Compound & Space group & Method & Remark & Enthalpy of mixing ΔH$_{mix}$ from the Cmmm end members MgZn$_{2}$Al$_{3}$ and AgZn$_{2}$Al$_{3}$ [meV/atom] \\
\hline
monoclinic Mg-Ag-Zn-Al compound MgAgZn$_{4}$Al$_{6}$ & C2/m & AM05 & doubtful: it includes the strain energy of another functional's geometry & 0.500 \\